First-principles data

BrCrCsO3 in C2/m, #12 by r2SCAN+U => net magnetic moment μ 0.0 μB/atom
chalcopyrite AGSe by r2SCAN+rVV10 => net magnetic moment μ 0.0 μB/atom
AlGaHLa in I41md, #109 by r2SCAN meta-GGA => net magnetic moment μ 0.0 μB/atom
AlHLaSi in P4/nmm, #129 by r2SCAN meta-GGA => net magnetic moment μ 0.0 μB/atom